Compound  Symmetry  Case  Functional  Result
rhombohedral CCuMn2  R-3m, no. 166  -  r²SCAN  density of states within about 0.2 eV of the Fermi level 0.364 states/eV per atom; mean Fermi velocity 3.597 10⁵ m/s; spin polarisation near the Fermi level -52.03 %; largest spin moment on one atom 2.906 μB
CaRuCuSi2  I-4m2  -0.5% biaxial strain in the (001) plane  r²SCAN  density of states within about 0.2 eV of the Fermi level 0.520 states/eV per atom; energy relative to the unstrained cell 0.572 meV/atom; mean in-plane stress, positive in tension -0.857 GPa
orthorhombic Co5Ni3  Cmmm, no. 65  +2.25% uniaxial strain along [100]  LDA  density of states within about 0.2 eV of the Fermi level 1.156 states/eV per atom; spin polarisation near the Fermi level -71.51 %; largest spin moment on one atom 1.629 μB
monoclinic PSb3Ti  Pm, no. 6  +3% uniaxial strain along [010], other dimensions held  LDA  density of states within about 0.2 eV of the Fermi level 0.715 states/eV per atom; uniaxial stress, positive in tension 2.833 GPa